Calculated properties

HSE06@PBE gives CdI2-type hafnium(IV) selenide a calculated VBM–CBM gap of 1.03 eV. Experimentally, it has a band gap of 1.1 eV.